| Formula | Symmetry | Method | Result |
|---|---|---|---|
| LuMnRu | No. 74 | r²SCAN | magnetic moment per atom 0.00 μ_B/atom |
| Ag16CuHg8Sn7Se8S24 | No. 8 | r²SCAN+rVV10 | formation energy from the elements -0.25 eV/atom |